DFT results

[DFT (PBEsol)] PtCo5 [P2/m]: volume = 11 Å³ per atom
[DFT (PBEsol)] SnO2, (001) slab, thickness ≈ 8 Å, Si substituted for the outermost Sn: calculated smallest direct gap = 0.683 eV
[revPBE] L10 ZnPt, (110) slab, 10.2 Å thin film (remark: doubtful: it includes the strain energy of another functional's geometry): surface energy = 1.5 J/m²
[PET-MAD-S 1.6+D3(BJ) (machine-learned potential)] AlSc5N6 [C2/m], (100) slab, 13.4 Å thin film: surface energy = 1.7 J/m²
[DFT (PBE)] Co3NiCu [Imm2], (010) surface, 5.3 Å film: work function = 4.7 eV
[DFT (PBEsol)] Ta3Ga2 [P4/mbm], (100) slab, 3.4 Å thin film: work function = 4.5 eV
[DFT (PBE)] ordered Hf0.5Zr0.5, (11-20) slab, thickness ≈ 10 Å, Al substituted for the outermost Hf: mean distance to the nearest neighbour = 3.004 Å, height between the outermost atoms = 7.708 Å, distance from a replaced site to the nearest atom of the rest of the film = 2.949 Å
[DFT (PBEsol)] Cd [I4/mmm], (001) surface, 13.1 Å film: surface energy = 0.9 J/m² [measured: Cd (phase not stated): mean surface energy 0.67 J/m² (573 K)]
[PBEsol+D3(BJ)] In3Al3Se4S2, nanosheet (remark: doubtful): electron affinity = 4.1 eV
[DFT (PBEsol)] InAlO3 [R3c], (11-20) surface, 10.3 Å film: ionization potential = 6.7 eV
[HSE06 hybrid DFT] wurtzite InN [P63mc], (10-10) surface, 15.3 Å film: calculated band gap = 0.8 eV [measured: bulk InN (wurtzite, P63mc): band gap 0.7 eV (298 K, approximate)]
[HSE06 hybrid DFT] ordered MgS0.6Se0.4 [R3m], (11-20) slab, 4.1 Å thin film: calculated band gap = 3.9 eV
[PET-MAD-S 1.6 (machine-learned potential)] ordered Mg0.4Cd0.2Zn0.4O [Cm], Cd_Zn× defect (site 1 of 2), pure-element reservoirs, 30-atom supercell: formation energy = 1.1 eV
[DFT (PBE)] Fe [Fm-3m] (remark: doubtful): density of states within about 0.2 eV of the Fermi level = 1.740 states/eV per atom, mean Fermi velocity = 3.525 10⁵ m/s
[DFT-LDA] B2 NiAl: density of states within about 0.2 eV of the Fermi level = 0.419 states/eV per atom, mean Fermi velocity = 7.352 10⁵ m/s
[DFT (PBE)] zinc-blende GaAs [F-43m], (110) slab, 8.1 Å thin film: calculated band gap = 1.1 eV [measured: bulk GaAs (sphalerite, F-43m): band gap 1.43 eV (at Γ)]